MgZnO₂ [P3m1], (112̄0) surface plane, t_film = 9.9 Å by r2SCAN+rVV10 => electron affinity 3.50 eV
PbCaH4 [Pmn21], (100) surface, 7.2 Å film by r²SCAN => electron affinity 3.02 eV